First-principles data

r2SCAN+rVV10 predicts that the reaction As-Se + H2O → As-OH + H-Se of one molecule with one As-Se bond in glassy As<sub>2</sub>Se<sub>3</sub> (at one 2.4 Å bond picked as typical, with the attacked As bonded to 3 Se, and the leaving Se to 1 Se and 1 As at an angle of 97° to the bond, at the transition state) (remark: a learned potential made the glass) has a q<sub>Bader</sub>(attacked As) of 0.82 e, an AIM charge on the departing selenium atom of -0.32 e, a Bader effective charge of the O atom originating from the molecule of -1.15 e and a net Bader charge on the transferring H of 0.41 e.